polar orthorhombic HfO$_2$ (space group Pca2$_1$, #29), oxygen self-interstitial complexed with hafnium-site silicon ($\mathrm{O_{i}}$–$\mathrm{Si_{Hf}}$) by HSE06 hybrid DFT (remark: some electrons of Si_Hf–O_i(-4) may be the host's own) -> net spin moment (charge -4) 0 μB